{"compound": "Ca4Cd", "space_group": "I4/m", "method": "LDA", "lowest ω_opt(Γ) (< 0 if imaginary) [cm^-1]": 88.61}
{"compound": "NaSrLaBr6", "space_group": "P3", "method": "GGA-PBEsol", "lowest ω_opt(Γ) (< 0 if imaginary) [cm^-1]": 49.77, "mean electronic dielectric constant ε_∞": 4.134, "n_∞ (orientational average)": 2.033, "refractive index difference n_e − n_o": 0.051}